| formula | space group | functional | remark | result |
|---|---|---|---|---|
| CdHg2Zn2S5 | R3m | DFT-HSE06 | - | electron band mass 0.14 m0 |
| CsRb4Cl5 | Immm | DFT-r2SCAN | - | highest zone-center phonon frequency of the computed cell 151.6 1/cm |
| Au4Se4Br3F | P1 | DFT-HSE06 | doubtful: it includes the strain energy of another functional's geometry | formation enthalpy -0.29 eV atom⁻¹ |
| rubidium gold fluoride RbAuF6 | R-3m | DFT-HSE06 | - | formation enthalpy -1.53 eV atom⁻¹ |